Task: estimate the TM result for Cd2SnPbAs2Sb2 (#5) (remark: doubtful: it includes the strain energy of another functional's geometry).
Answer: energy of mixing ΔE_mix (reference states: CdSnAsSb and CdPbAsSb, both in space group I212121) -0.272 meV per atom